Simulation summary

* cubic MgGa3 [Pm-3m, no. 221]: r²SCAN bulk modulus 58 GPa
* monoclinic Tm5Re2O12 [C2/m, no. 12]: r²SCAN electron density of states mass 1.8 m_e, effective density of conduction states at 300 K 6.2e+19 per cm³, distance to the next conduction band of its spin 1.03 eV, distance to the conduction bottom of the other spin 0.18 eV, hole mass 1.5 m_e, hole density of states mass 5.2 m_e
* monoclinic Ni5PdSe12 [C2/m, no. 12]: r2SCAN+rVV10 states at the Fermi level per eV per atom of its element (Ni 3d) 0.47, states at the Fermi level per eV per atom of its element (Pd 4d) 0.28, states at the Fermi level per eV per atom of its element (Se 4p) 0.35
* cubic Sc4Ru7Si6 [Im-3m, no. 229]: r²SCAN electrons per atom (filled shells, Sc 3d) 1.8, band centre from the Fermi level (filled shells, Sc 3d) -2.36 eV, electrons per atom (filled shells, Ru 4d) 7.5, band centre from the Fermi level (filled shells, Ru 4d) -2.43 eV, electrons per atom (filled shells, Si 3p) 2.8, band centre from the Fermi level (filled shells, Si 3p) -3.31 eV